DFT results

B2GP-PLYP-D3(BJ)//ωB97X-D3(BJ) run on appearance of S⁺ from gaseous WSCl₂ under electron impact (co-products: WCl₂ + 2 e⁻) (remark: not checked against measurements; a ground state's spin is unsure) finished: thermochemical threshold at 0 K = 16.03 eV
CCSD(T)//ωB97X-D3(BJ) run on dissociative attachment process e + GeHBr → Br + GeH⁻ in the gas phase (remark: not checked against measurements) finished: thermochemical threshold at 0 K = 2.24 eV
ωB97M-V//ωB97X-D3(BJ) run on gas-phase ion-pair formation e⁻ + Zr(NH2)(NMe2) → Zr(NH2)⁺ + NMe2⁻ + e⁻ (remark: not checked against measurements; a ground state's spin is unsure; spin-contaminated) finished: thermochemical threshold at 0 K = 9.31 eV
PBE0-D3(BJ)//ωB97X-D3(BJ) run on gas-phase ion-pair formation e⁻ + Ni(MeCp)(allyl) → Ni(MeCp)⁺ + allyl⁻ + e⁻ (remark: not checked against measurements; the double hybrid and the other functionals disagree; a ground state's spin is unsure) finished: thermochemical threshold at 0 K = 9.11 eV